DFT results

formula & system & method & remark & result \\
\hline
OH-covered m-HfO₂(-111) (terminal hydroxyls: 2.3 nm⁻², bridging hydroxyls: 2.3 nm⁻²) & reaction O-H* + HfCl4 → O-HfCl3* + HCl at a full inhibitor layer of (dimethylamino)trimethylsilane (bound by SiMe3(NMe2) + H* → SiC3H9* + C2H7N; 3.1 per nm²), lateral cell area 1.31 nm², under 10 Pa of gas & transition-state theory on r2SCAN+rVV10 & not checked against measurements; a higher saddle may lie on the way; an unconfirmed saddle; with estimated vibrations & log₁₀ of the Arrhenius prefactor for the surface reaction starting from the adsorbed state, in s⁻¹, at 250 °C 11.2; log10 of the rate constant from the adsorbed state in s⁻¹ at 250 °C -15.8 \\
amorphous SiO2 with 4.1 OH per nm² & reaction O-H* + AlHMe2 → O-AlHMe* + CH4 (AlHMe2 = hydridodimethylaluminium), 1.45 nm² cell & r2SCAN+rVV10 & one patch of a glass that a learned potential made; the slab has a lower form & d(Al–O) of the new bond in the product 1.74 Å \\
fluorine-terminated TiN(111) with fluorine on every site that the next nitrogen layer would occupy & MoO2Cl2 adsorbed, slab cell with a surface area of 0.93 nm² & r2SCAN+rVV10 & not checked against measurements; includes a rearrangement of the surface & molecular adsorption energy (negative if bound) -0.75 eV \\
bare Cu(111) slab & reaction C3H7O* → C3H7* + O* at a full inhibitor layer of isopropanol (bound by iPrOH → C3H7O* + ½ H2; 3.4 per nm²), slab cell with a surface area of 1.48 nm² & r2SCAN+rVV10 & this method missed its lab check on layers' densities and losses & activation energy barrier 1.94 eV \\
bare W(110) slab & reaction AlMe2(OiPr) → AlC4H10O* + CH3* (AlMe2(OiPr) = isopropoxodimethylaluminium) at a full inhibitor layer of butanethiol (bound by BuSH → C4H9S* + ½ H2; 6.1 per nm²), less one molecule per cell,, slab cell with a surface area of 1.48 nm² & optB88-vdW//r2SCAN+rVV10 & not checked against measurements; the inhibitors move aside, over an unknown barrier; the reference layer relaxed to a lower form & reaction energy before product desorption, relative to the separated reactants -0.19 eV \\
bare Ru(0001) & reaction TiI4 → TiI3* + I* at a full inhibitor layer of aniline (bound by aniline → C6H6N* + ½ H2; 1.9 per nm²), 1.57 nm² cell & optB88-vdW//r2SCAN+rVV10 & not checked against measurements; other bonds change too; the inhibitors move aside, over an unknown barrier & reaction energy before product desorption, relative to the separated reactants -4.25 eV \\